| Compound | Space group | System | Functional | Remark | Result |
|---|---|---|---|---|---|
| (110)-oriented half-Heusler CaAuBi surface | - | film thickness 14.5 Å | r2SCAN | doubtful | work function Φ 3.40 eV |
| (100)-oriented α-TiAu surface | - | film thickness 5.0 Å | PBEsol | - | work function Φ 3.97 eV |
| Fe7Co | I4/mmm | Ni substituting for Fe (site 1 of 3), 1 in 28 | PBEsol | - | ΔE$_{sub}$ 0.20 eV |
| V9Se8 | P1 | - | HSE06 | - | electronic density of states near the Fermi level (within about 0.4 eV) 0.412 states/eV per atom |
| Au2AgIn2Sn | P-4m2 | Li substituting for Au, 1 in 8 | PET-OMat-S (machine-learned potential) | - | ΔE$_{sub}$ 0.33 eV |
| TaV$_{3}$Te$_{8}$ | P$\bar{6}$m2 | neutral native vanadium interstitial, 36 atoms per supercell | rVV10 | - | electronic density of states near the Fermi level (within about 0.4 eV) 0.693 states/eV per atom; maximum atom-resolved spin moment 2.104 μB |
| (101)-oriented Zr$_{4}$GeSi surface | P4/mcc | film thickness 6.2 Å | r²SCAN+SOC | - | theoretical band gap 0.00 eV |
| MgMoFe$_{4}$ | F$\bar{4}$3m | neutral molybdenum-on-iron antisite (Mo$_{Fe}$), 24 atoms per supercell | PBEsol+DMFT | - | maximum dynamically screened moment of a d shell in the paramagnetic state 1.071 μB; largest instantaneous d-shell moment m$_{inst}$ 2.064 μB |
| ScRhAu$_{2}$ | P4/mmm | neutral vacant rhodium site (Va$_{Rh}$), 32-atom supercell, referenced to the pure elements | PBEsol | - | ΔE$_{f}$ 1.92 eV |
| ZrCuGe | Pnma | titanium on the zirconium site (Ti$_{Zr}$), 1 in every 8 substituted | r2SCAN | - | ΔE$_{sub}$ 0.68 eV |
| (10$\bar{1}$0)-oriented Mg$_{3}$Y$_{3}$Au$_{2}$Ga surface | P$\bar{6}$2m | film thickness 6.6 Å | r2SCAN | - | γ$_{surf}$ 1.33 J/m² |
| Sc$_{5}$SbSe$_{5}$ | C2/m | - | LDA | - | electronic density of states near the Fermi level (within about 0.4 eV) 0.398 states/eV per atom |
| VNb$_{2}$TaO$_{8}$ | P2/m | iron on the niobium site (Fe$_{Nb}$), 1 in every 4 substituted | PBEsol | - | ΔE$_{sub}$ 2.69 eV |
| In4AlP4Sb | Cm | neutral Al interstitial, 30-atom cell, from the pure elements | PBEsol | doubtful | ΔE$_{f}$ 1.92 eV |
| Ag$_{2}$Cd$_{3}$HgAl$_{2}$S$_{8}$ | Pm | - | PET-OMat-S (machine-learned potential) | - | polycrystalline transverse sound velocity 1.842 km s⁻¹; Debye temperature from elastic wave velocities 213.7 K |
| TiSnPt$_{2}$Se$_{8}$ | - | two-dimensional structure | mBEEF | - | CBM depth below vacuum 5.01 eV |
| Mo$_{2}$Ge$_{3}$ | C2/m | neutral vacant germanium site (Va$_{Ge}$) (site 3 of 3), supercell size: 30 atoms, chemical potential limit: Mo-rich | MACE-MPA-0 (machine-learned potential) | - | ΔE$_{f}$ 2.34 eV |
| (100)-oriented Li$_{2}$BaAs$_{2}$ surface | I4/mmm | film thickness 13.5 Å | WC | - | CBM depth below vacuum 2.55 eV |
| Ge2SnClF7 | Cm | - | HSE06 | - | theoretical band gap 4.48 eV |
| Ta$_{5}$Nb | R$\bar{3}$m | - | OFR2 | - | formation energy from the elements 0.12 eV per atom |
| HfMnO4 | P2/c | neutral Mn vacancy, 24-atom cell, from the pure elements | r2SCAN | not the ground state; doubtful | ΔE$_{f}$ 10.93 eV |
| (110)-oriented PdCu$_{4}$Zn$_{5}$ surface | P4/mmm | film thickness 4.2 Å | r2SCAN | - | ⟨d$_{NN}$⟩ 2.529 angstrom; minimum nearest-neighbour distance 2.520 angstrom |
| TaWAu | P4/nmm | - | PBEsol | - | bulk modulus B 251 GPa |
| (110)-oriented Y$_{5}$GaAl$_{4}$ surface | P4/mmm | film thickness 7.5 Å | r²SCAN+SOC | doubtful: it includes the strain energy of another functional's geometry | γ$_{surf}$ 1.20 J/m² |
| CdHgZn$_{3}$Se$_{5}$ | Imm2 | - | SevenNet-l3i5 (machine-learned potential) | - | polycrystalline shear modulus in the Voigt-Reuss-Hill approximation 17.31 GPa; aggregate Young's modulus Y (VRH) 46.57 GPa; Poisson's ratio (Voigt–Reuss–Hill average) 0.345; longitudinal wave velocity of the polycrystalline aggregate 3.577 km s⁻¹; polycrystalline transverse sound velocity 1.739 km s⁻¹; Debye temperature from elastic wave velocities 195.8 K |
| TiCoGe | P63mc | - | LDA | doubtful: it includes the strain energy of another functional's geometry | formation energy from the elements -0.64 eV per atom |
| CaH$_{4}$SeO$_{6}$ | C2/c | neutral vacant oxygen site (Va$_{O}$) (next to 2 H), 24-atom supercell, referenced to the pure elements | MACE-MPA-0 (machine-learned potential) | - | ΔE$_{f}$ 3.73 eV |
| PaCl$_{4}$ (protactinium(IV) chloride) | I4$_{1}$/amd | (110) slab, film thickness 11.7 Å | SevenNet-0 (machine-learned potential) | - | γ$_{surf}$ 0.13 J/m² |
| MnGe (manganese monogermanide) | P6/mmm | (10$\bar{1}$0) slab, film thickness 15.9 Å | PBEsol | - | γ$_{surf}$ 1.58 J/m² |
| TiCo$_{2}$Al | Imm2 | - | PBEsol | - | volume per atom 12.1 Å^3/atom |
| HfZrNbVN4 | P1 | - | MACE-MPA-0 (machine-learned potential) | - | excess enthalpy over a mechanical mixture of Cm Hf$_{2}$NbVN$_{4}$ and Cm Zr$_{2}$NbVN$_{4}$ -0.917 meV per atom |
| BaNiO3 | P63mc | Ta substituting for Ni, 1 in 6 | r2SCAN | - | total magnetization of the cell 1 μB; maximum atom-resolved spin moment 0.833 μB |